Computed values

[DFT (PBEsol)] InAl5P6 (#21): energy of formation = -0.51 eV per atom
[DFT (r2SCAN)] MoCu3 (#47): energy of formation = 0.25 eV per atom
[PET-OMat-S (machine-learned potential)] Pd7Al3 (#12): energy of formation = -0.76 eV per atom
[PET-OMat-S (machine-learned potential)] LaCoAl6 (P4/mmm): energy of formation = -0.38 eV per atom
[MS-B86bl] CsVCl6 (#12) (remark: doubtful: it relaxed to a cell whose proportions differ from the given one's by over 8%): energy of formation = -1.22 eV per atom
[r2SCAN-L] Mg4Pt3Zn (#123) (remark: doubtful: it includes the strain energy of another functional's geometry): energy of formation = -0.69 eV per atom
[hybrid DFT (HSE06)] Cd3PbS3Se (#123) (remark: doubtful: it includes the strain energy of another functional's geometry): energy of formation = -0.52 eV per atom
[PET-OMat-S (machine-learned potential)] CaNi2Sb2 (#12): energy of formation = -0.49 eV per atom
[rVV10] monoclinic InSe (C2/m): energy of formation = -0.47 eV per atom [lab value: InSe (phase not stated): formation enthalpy = -120 kJ/mol, or -0.622 eV/atom]
[DFT-LDA] MnRu2Li (Fm-3m) (remark: not the ground state; doubtful: it includes the strain energy of another functional's geometry): energy of formation = 0.18 eV per atom
[MACE-MPA-0 (machine-learned potential)] CoAgCu3 (#160): energy of formation = 0.18 eV per atom
[PET-OMat-S (machine-learned potential)] BaRhSi (#198): energy of formation = -0.64 eV per atom
[hybrid DFT (HSE06)] PtAu15 (#187) (remark: doubtful: it includes the strain energy of another functional's geometry): energy of formation = 0.02 eV per atom
[hybrid DFT (HSE06)] MnNi2Bi3S6 (#12) (remark: doubtful): energy of formation = -0.41 eV per atom
[DFT (PBEsol)] Al3BN4 (#187): energy of formation = -0.90 eV per atom
[rVV10] C6H12Cl2HgN4Te3 (#2): energy of formation = -0.10 eV per atom
[DFT (PBEsol)] Ni3Ge (#225): energy of formation = -0.27 eV per atom [lab value: Ni3Ge (Pm-3m): formation enthalpy = -117 kJ/mol, or -0.303 eV/atom]
[hybrid DFT (HSE06)] FeRu4CoAl6 (#38) (remark: not the ground state; doubtful): energy of formation = -0.75 eV per atom
[DFT (r2SCAN)] Cd5SSeTe3 (#160), ordering with R3m symmetry, 21% of pairs unlike: energy of formation = -0.61 eV per atom
[DFT (r2SCAN)] V5Ru2Fe (#139): energy of formation = -0.24 eV per atom
[PET-OMAD-S (machine-learned potential)] Au2InSn4 (#166): energy of formation = -0.11 eV per atom
[DFT (PBEsol)] TaW2B4 (#71): energy of formation = -0.54 eV per atom
[DFT (r2SCAN)] BaZn2Si (P63/mmc): energy of formation = -0.20 eV per atom
[DFT (PBEsol)] TiMnCrO6 (#149) (remark: not the ground state): energy of formation = -2.24 eV per atom